Simulation summary

At the transition-state theory on rev-vdW-DF2//r2SCAN+rVV10 level, the reaction MoCl5 → MoCl4* + Cl* at a full inhibitor layer of benzenethiol (bound by PhSH + OH* → C6H5S* + H2O; 2.7 per nm²), less one molecule per cell, on OH-terminated amorphous Al<sub>2</sub>O<sub>3</sub> (7.2 OH nm⁻²) (1.11 nm² slab cell, gas phase at 10 Pa) (remark: not checked against measurements; one patch of a glass that a learned potential made; the slab has a lower form; with estimated vibrations) shows a log10 of the first-order rate constant for reaction of the adsorbed species, in s⁻¹, at 400 °C of 6.2. According to transition-state theory on rev-vdW-DF2//r2SCAN+rVV10, the reaction [C4H12NSi]* + Ru(tmm)(CO)3 → [C4H12NSi]Ru(tmm)(CO)2* + CO (Ru(tmm)(CO)3 = tricarbonyl(trimethylenemethane)ruthenium) at a full inhibitor layer of bis(dimethylamino)dimethylsilane (bound by SiMe2(NMe2)2 + H* → SiC4H12N* + C2H7N; 1.4 per nm²), less one molecule per cell, on Cu2O(100) with 5.6 bridging OH per nm² (a model of copper's native oxide) (1.43 nm² cell, gas at 10 Pa) (remark: not checked against measurements; an unconfirmed saddle; with estimated vibrations) has a log10 of the first-order rate constant for reaction of the adsorbed species, in s⁻¹, at 250 °C of -7.3.